crystal, space group, system, method, result
Y₂Sb, P4/nmm, -, HISS, minimum optical phonon frequency ω_min at the Γ point (imaginary modes negative) 82.89 cm⁻¹
LuWO₄, Cmmm, -, HSE06, minimum optical phonon frequency ω_min at the Γ point (imaginary modes negative) 56.71 cm⁻¹
Cu2CdGeS2Se2, Fmm2, -, LDA, minimum optical phonon frequency ω_min at the Γ point (imaginary modes negative) 49.92 cm⁻¹
SnGe₃C₂, P3m1, P = 7.5 GPa, LDA, minimum optical phonon frequency ω_min at the Γ point (imaginary modes negative) 66.66 cm⁻¹
RbPBr₆, C2/m, -, r2SCAN, minimum optical phonon frequency ω_min at the Γ point (imaginary modes negative) 22.82 cm⁻¹
ZrNb5C6, P4/mmm, -, PET-MAD-S 1.6 (machine-learned potential), minimum optical phonon frequency ω_min at the Γ point (imaginary modes negative) 66.92 cm⁻¹
CsLiSe, P4₂/mmc, -, r2SCAN, minimum optical phonon frequency ω_min at the Γ point (imaginary modes negative) -146.6 cm⁻¹
SrPtWO₆, P312, -, PET-OMAD-S (machine-learned potential), minimum optical phonon frequency ω_min at the Γ point (imaginary modes negative) 99.29 cm⁻¹
In4AsBi3, P-43m, -, PBEsol, minimum optical phonon frequency ω_min at the Γ point (imaginary modes negative) 23.34 cm⁻¹
VCrIr₃Fe₃, P6̄m2, -, MACE-MPA-0 (machine-learned potential), minimum optical phonon frequency ω_min at the Γ point (imaginary modes negative) 79.27 cm⁻¹
TiSi₄C₅, I4̄, +1.2% biaxial strain parallel to (001), PBEsol, minimum optical phonon frequency ω_min at the Γ point (imaginary modes negative) 284.5 cm⁻¹; average high-frequency dielectric constant 9.889; long-wavelength refractive index n∞ averaged over polarisation directions 3.145; ne − no -0.022
NbTi₅C₆, P3̄m1, -, PET-MAD-S 1.6 (machine-learned potential), minimum optical phonon frequency ω_min at the Γ point (imaginary modes negative) 107.2 cm⁻¹
Pt₂NiGa, P4/mmm, sheared by +2.25% between the [001] and [100] axes, PBEsol, minimum optical phonon frequency ω_min at the Γ point (imaginary modes negative) 72.03 cm⁻¹
La₄O, Pm3̄m, "(110) biaxial strain, ε∥ = -2.4%, ε⊥ = 0", r2SCAN, minimum optical phonon frequency ω_min at the Γ point (imaginary modes negative) 65.99 cm⁻¹
Ca2Y4SO7, R3m, on the lattice of Ca2In4SO7, r2SCAN, minimum optical phonon frequency ω_min at the Γ point (imaginary modes negative) 50.03 cm⁻¹; average high-frequency dielectric constant 3.900; long-wavelength refractive index n∞ averaged over polarisation directions 1.975; ne − no 0.017
MgZnSe₂, R3̄m, -, SevenNet-l3i5 (machine-learned potential), minimum optical phonon frequency ω_min at the Γ point (imaginary modes negative) 41.76 cm⁻¹